Simulation summary

We ran DFT (r2SCAN) on Pd₂CuAu (No. 123) and found that its absorption of a small sphere in water (400 to 700 nm) is 20 μm²/μm³ and its absorption of a small sphere in water (700 to 1350 nm) is 4.6 μm²/μm³.
When SrRhPtSn2 (P4/nmm) is calculated with DFT (r2SCAN), the absorption of a small sphere in water (400 to 700 nm) is 27 μm²/μm³ and the absorption of a small sphere in water (700 to 1350 nm) is 4.7 μm²/μm³.
When Ni₃CuBe₂ (No. 123) is calculated with DFT (r2SCAN), the absorption of a small sphere in water (400 to 700 nm) is 19 μm²/μm³ and the absorption of a small sphere in water (700 to 1350 nm) is 4.3 μm²/μm³.
We ran DFT (r2SCAN) on YHg₃ (No. 194) and found that its absorption of a small sphere in water (400 to 700 nm) is 20 μm²/μm³ and its absorption of a small sphere in water (700 to 1350 nm) is 3.4 μm²/μm³.
We ran DFT (r2SCAN) on Mg₃Ni₄Sn₂ (No. 164) and found that its absorption of a small sphere in water (400 to 700 nm) is 16 μm²/μm³ and its absorption of a small sphere in water (700 to 1350 nm) is 9.1 μm²/μm³.
We ran DFT (r2SCAN) on SrCu₂Ga₂Al (No. 63) and found that its absorption of a small sphere in water (400 to 700 nm) is 12 μm²/μm³ and its absorption of a small sphere in water (700 to 1350 nm) is 3.6 μm²/μm³.
We ran DFT (r2SCAN) on Pd₄Cu₅Si (No. 2) and found that its absorption of a small sphere in water (400 to 700 nm) is 20 μm²/μm³ and its absorption of a small sphere in water (700 to 1350 nm) is 4.5 μm²/μm³.
We ran DFT (r2SCAN) on Hf3CuO (Cmcm) and found that its absorption of a small sphere in water (400 to 700 nm) is 16 μm²/μm³ and its absorption of a small sphere in water (700 to 1350 nm) is 5.8 μm²/μm³.
We ran DFT (r2SCAN) on La2NSe (R-3m) and found that its absorption of a small sphere in water (400 to 700 nm) is 8.1 μm²/μm³ and its absorption of a small sphere in water (700 to 1350 nm) is 22 μm²/μm³.
When Pd₃Ga₂ (No. 139) is calculated with DFT (r2SCAN), the absorption of a small sphere in water (400 to 700 nm) is 30 μm²/μm³ and the absorption of a small sphere in water (700 to 1350 nm) is 3.6 μm²/μm³.
When Au₆Sn₂Ge (No. 12) is calculated with DFT (r2SCAN), the absorption of a small sphere in water (400 to 700 nm) is 14 μm²/μm³ and the absorption of a small sphere in water (700 to 1350 nm) is 2.9 μm²/μm³.
When D022 HfAl₃ is calculated with DFT (r2SCAN), the absorption of a small sphere in water (400 to 700 nm) is 7.2 μm²/μm³ and the absorption of a small sphere in water (700 to 1350 nm) is 5.8 μm²/μm³.
When CaMgAgZn₂ (No. 44) is calculated with DFT (r2SCAN), the absorption of a small sphere in water (400 to 700 nm) is 26 μm²/μm³ and the absorption of a small sphere in water (700 to 1350 nm) is 2.5 μm²/μm³.
We ran DFT (r2SCAN) on Hf6PdBi2 (P-62m) and found that its absorption of a small sphere in water (400 to 700 nm) is 14 μm²/μm³ and its absorption of a small sphere in water (700 to 1350 nm) is 4.1 μm²/μm³.
When Sc5Ru4Au (P4/mmm) is calculated with DFT (r2SCAN), the absorption of a small sphere in water (400 to 700 nm) is 15 μm²/μm³ and the absorption of a small sphere in water (700 to 1350 nm) is 7.8 μm²/μm³.
When Hf3Zr7Ga3Sb3 (P-62m) is calculated with DFT (r2SCAN), the absorption of a small sphere in water (400 to 700 nm) is 15 μm²/μm³ and the absorption of a small sphere in water (700 to 1350 nm) is 4.7 μm²/μm³.
We ran DFT (r2SCAN) on Au₂GaSn₈ (No. 12) and found that its absorption of a small sphere in water (400 to 700 nm) is 10 μm²/μm³ and its absorption of a small sphere in water (700 to 1350 nm) is 1.7 μm²/μm³.
When Nb₃Ga₂ (No. 127) is calculated with DFT (r2SCAN), the absorption of a small sphere in water (400 to 700 nm) is 12 μm²/μm³ and the absorption of a small sphere in water (700 to 1350 nm) is 5.1 μm²/μm³.
We ran DFT (r2SCAN) on CaLaRh₂ (No. 225) and found that its absorption of a small sphere in water (400 to 700 nm) is 21 μm²/μm³ and its absorption of a small sphere in water (700 to 1350 nm) is 6.5 μm²/μm³.
We ran DFT (r2SCAN) on HfZrN2 (P63/mmc) and found that its absorption of a small sphere in water (400 to 700 nm) is 23 μm²/μm³ and its absorption of a small sphere in water (700 to 1350 nm) is 2.4 μm²/μm³.
We ran DFT (r2SCAN) on ThRu₂Si₂ (No. 139) and found that its absorption of a small sphere in water (400 to 700 nm) is 13 μm²/μm³ and its absorption of a small sphere in water (700 to 1350 nm) is 7.4 μm²/μm³.
We ran DFT (r2SCAN) on Lu₆FeSb₂ (No. 189) and found that its absorption of a small sphere in water (400 to 700 nm) is 16 μm²/μm³ and its absorption of a small sphere in water (700 to 1350 nm) is 6.1 μm²/μm³.
We ran DFT (r2SCAN) on Pt₃Ag (No. 166) and found that its absorption of a small sphere in water (400 to 700 nm) is 15 μm²/μm³ and its absorption of a small sphere in water (700 to 1350 nm) is 2.7 μm²/μm³.
We ran DFT (r2SCAN) on Y₂Rh₅B₂Sb (No. 127) and found that its absorption of a small sphere in water (400 to 700 nm) is 14 μm²/μm³ and its absorption of a small sphere in water (700 to 1350 nm) is 5.9 μm²/μm³.
When Ta4SiP (P4/mcc) is calculated with DFT (r2SCAN), the absorption of a small sphere in water (400 to 700 nm) is 11 μm²/μm³ and the absorption of a small sphere in water (700 to 1350 nm) is 5.2 μm²/μm³.
When Cu₂Ag₃Au₂ (No. 65) is calculated with DFT (r2SCAN), the absorption of a small sphere in water (400 to 700 nm) is 30 μm²/μm³ and the absorption of a small sphere in water (700 to 1350 nm) is 1.6 μm²/μm³.
When Sc2Pt2InAl3 (Cm) is calculated with DFT (r2SCAN), the absorption of a small sphere in water (400 to 700 nm) is 18 μm²/μm³ and the absorption of a small sphere in water (700 to 1350 nm) is 5.0 μm²/μm³.
We ran DFT (r2SCAN) on KAu3Si2 (C2/m) and found that its absorption of a small sphere in water (400 to 700 nm) is 14 μm²/μm³ and its absorption of a small sphere in water (700 to 1350 nm) is 3.1 μm²/μm³.
We ran DFT (r2SCAN) on ScHfCu₄ (No. 123) and found that its absorption of a small sphere in water (400 to 700 nm) is 14 μm²/μm³ and its absorption of a small sphere in water (700 to 1350 nm) is 5.6 μm²/μm³.
When Sr₃LaAl₈ (No. 156) is calculated with DFT (r2SCAN), the absorption of a small sphere in water (400 to 700 nm) is 16 μm²/μm³ and the absorption of a small sphere in water (700 to 1350 nm) is 5.2 μm²/μm³.
When CaRuSb₂ (No. 129) is calculated with DFT (r2SCAN), the absorption of a small sphere in water (400 to 700 nm) is 21 μm²/μm³ and the absorption of a small sphere in water (700 to 1350 nm) is 4.8 μm²/μm³.
We ran DFT (r2SCAN) on Ba₂Ga₃Sn (No. 69) and found that its absorption of a small sphere in water (400 to 700 nm) is 13 μm²/μm³ and its absorption of a small sphere in water (700 to 1350 nm) is 4.1 μm²/μm³.